First-principles data

Within DFT-r2SCAN, Ga₃Al₂BN₆ (space group P3m1) is found to have a mean atomic volume of 10.2 Å^3/atom.